Pt$_{7}$Sn [Fm$\bar{3}$m] by LAK (remark: doubtful: it includes the strain energy of another functional's geometry) -> E$_{form}$ -0.2 eV/atom
ordered CdSe$_{0.2}$Te$_{0.8}$ [I$\bar{4}$m2] by DFT (PBEsol) -> E$_{form}$ -0.4 eV/atom
Hg3Zn2STe4 [R3m] by r2SCAN meta-GGA -> E$_{form}$ -0.3 eV/atom
TiPdNi4 [F-43m] by WC (remark: doubtful: it includes the strain energy of another functional's geometry) -> E$_{form}$ -0.3 eV/atom
LaAgGe2Al [I-4m2] by HSE06 hybrid DFT (remark: doubtful: it includes the strain energy of another functional's geometry) -> E$_{form}$ -0.5 eV/atom
U$_{2}$PN$_{2}$ [I4/mmm] by MACE-MPA-0 (machine-learned potential) -> E$_{form}$ -1.3 eV/atom
BeZn3Se2Te2 [Pmm2] by SG4 -> E$_{form}$ -0.5 eV/atom
Co$_{4}$Pd$_{5}$PtNi$_{2}$ [P1], P1 chemical order, 40% hetero-pairs by PET-OMat-S (machine-learned potential) -> E$_{form}$ 0.0 eV/atom
AuCu$_{5}$ [Pmmn] by DFT (PBEsol) -> E$_{form}$ 0.0 eV/atom
Ba$_{2}$IrO$_{4}$ [I4/mmm] by HSE06 hybrid DFT -> E$_{form}$ -1.9 eV/atom
Ti2Co3Zn [R-3m] by r2SCAN meta-GGA -> E$_{form}$ -0.1 eV/atom
Co$_{7}$Ru [I4/mmm] by DFT (PBEsol) (remark: doubtful: it relaxed to a cell whose proportions differ from the given one's by over 8%) -> E$_{form}$ 0.2 eV/atom